Si vacancy near the interface of pseudomorphic Si$_{0.5}$Ge$_{0.5}$ on Si(001), depth 0.7 Å in Si (interface 1), 1 Ge + 3 Si coordination by HSE06 (remark: one site in one model; one charge is only metastable; this method missed its lab check) => vertical transition level relative to the valence band maximum of Si$_{0.5}$Ge$_{0.5}$, q = +2 → +1 -0.29 eV, relaxation energy after the vertical transition from charge +2 to +1 0.11 eV, ΔQ (+2/+1) 3.1 amu^½ Å